Calculated properties

trigonal Mo2Si (molybdenum silicide) in P-31m / DFT-PBEsol / near-Fermi-level density of states (DOS, window half-width ≈ 0.2 eV): 0.453 states/eV per atom
tetragonal HfTa2NbC4 (hafnium tantalum niobium carbide) in P4/mmm / DFT-HSE06 / near-Fermi-level density of states (DOS, window half-width ≈ 0.2 eV): 0.267 states/eV per atom
HfTiN2 in P-3m1 / LAK / near-Fermi-level density of states (DOS, window half-width ≈ 0.2 eV): 0.324 states/eV per atom
hexagonal Ta2Ru2VN5 (tantalum ruthenium vanadium nitride) in P-6m2 / HISS / near-Fermi-level density of states (DOS, window half-width ≈ 0.2 eV): 0.477 states/eV per atom
rhombohedral intermetallic Sc2RuCo3 in R-3m / vdW-DF / near-Fermi-level density of states (DOS, window half-width ≈ 0.2 eV): 1.141 states/eV per atom / spin polarization ratio near the Fermi energy: -31.89 % / highest spin magnetic moment among all atomic sites: 0.776 Bohr magnetons
trigonal MoTiSi2C4 in P3m1, at 4 GPa / DFT-HSE06 / near-Fermi-level density of states (DOS, window half-width ≈ 0.2 eV): 0.135 states/eV per atom
orthorhombic intermetallic AuAg in Pmmn / DFT-PBEsol / near-Fermi-level density of states (DOS, window half-width ≈ 0.2 eV): 0.334 states/eV per atom / modulus of rigidity (Hill average): 34.00 GPa / VRH Young's modulus: 94.63 GPa / Poisson's ratio (Voigt–Reuss–Hill average): 0.392 / speed of sound (longitudinal, polycrystalline): 3.558 km/s / speed of sound (shear waves, polycrystal): 1.502 km/s
TiTaNbAl5 in P4/mmm / r²SCAN+rVV10 / near-Fermi-level density of states (DOS, window half-width ≈ 0.2 eV): 0.310 states/eV per atom
tetragonal intermetallic MoPd6Zn in P4/mmm / r²SCAN-L / near-Fermi-level density of states (DOS, window half-width ≈ 0.2 eV): 0.541 states/eV per atom
hexagonal Mo3WN4 (molybdenum tungsten nitride) in P-6m2, +0.8% uniaxial strain along [11-20] / DFT-PBEsol / near-Fermi-level density of states (DOS, window half-width ≈ 0.2 eV): 0.523 states/eV per atom / ΔE vs. the undeformed cell: 1.091 meV/atom / uniaxial stress (tension positive): 4.324 GPa
orthorhombic Sc2Ni2Ge (scandium nickel germanide) in Immm / DFT-r2SCAN / near-Fermi-level density of states (DOS, window half-width ≈ 0.2 eV): 0.700 states/eV per atom
Hf2WN in Immm / WC / near-Fermi-level density of states (DOS, window half-width ≈ 0.2 eV): 0.571 states/eV per atom / average band velocity magnitude at EF: 3.267 10⁵ m/s
cubic Y2Pt6B (yttrium platinum boride) in Fm-3m, on the lattice of Y2Ni6B / optB86b-vdW / near-Fermi-level density of states (DOS, window half-width ≈ 0.2 eV): 0.643 states/eV per atom
tetragonal SnHg2GeAs4 in I-42m / DFT (LDA) / near-Fermi-level density of states (DOS, window half-width ≈ 0.2 eV): 0.139 states/eV per atom
tetragonal intermetallic Cu2InGa in P4/mmm, on the lattice of Ir2InGa / optPBE-vdW / near-Fermi-level density of states (DOS, window half-width ≈ 0.2 eV): 0.361 states/eV per atom / average band velocity magnitude at EF: 10.18 10⁵ m/s
orthorhombic intermetallic Ta2NbWRu2 in Cmmm / rev-vdW-DF2 / near-Fermi-level density of states (DOS, window half-width ≈ 0.2 eV): 0.729 states/eV per atom
AlBNP in Pmm2 / DFT-HSE06 / near-Fermi-level density of states (DOS, window half-width ≈ 0.2 eV): 0.138 states/eV per atom
Hf4RhAg in P4/mmm / DFT (LDA) / near-Fermi-level density of states (DOS, window half-width ≈ 0.2 eV): 0.527 states/eV per atom
tetragonal SrTiGe (strontium titanium germanide) in P4/nmm / AM05 / near-Fermi-level density of states (DOS, window half-width ≈ 0.2 eV): 1.124 states/eV per atom / highest spin magnetic moment among all atomic sites: 0.000 Bohr magnetons
cubic Ca2CuSi (calcium copper silicide) in Fm-3m, on the lattice of Ca2AgSi / DFT-r2SCAN / near-Fermi-level density of states (DOS, window half-width ≈ 0.2 eV): 0.428 states/eV per atom / average band velocity magnitude at EF: 5.317 10⁵ m/s / unscreened plasma energy averaged over polarisation directions: 4.159 eV / (ρλ)_avg over directions: 16.52 10⁻¹⁶ Ω m²
Ta2WTi2C5 in P3m1, on the lattice of Ta2WMo2C5 / DFT-HSE06 / near-Fermi-level density of states (DOS, window half-width ≈ 0.2 eV): 0.321 states/eV per atom
orthorhombic YNiB2 (yttrium nickel boride) in Amm2, at 6 GPa / r²SCAN+rVV10+SOC / near-Fermi-level density of states (DOS, window half-width ≈ 0.2 eV): 0.586 states/eV per atom / average band velocity magnitude at EF: 2.814 10⁵ m/s
cubic intermetallic Ta2MoPd in Fm-3m / MS2 / near-Fermi-level density of states (DOS, window half-width ≈ 0.2 eV): 1.036 states/eV per atom / average band velocity magnitude at EF: 3.627 10⁵ m/s
tetragonal intermetallic TiRhAl5 in P4/mmm / HISS (remark: doubtful: the k-mesh, or the interpolation on it, may be too coarse) / near-Fermi-level density of states (DOS, window half-width ≈ 0.2 eV): 0.259 states/eV per atom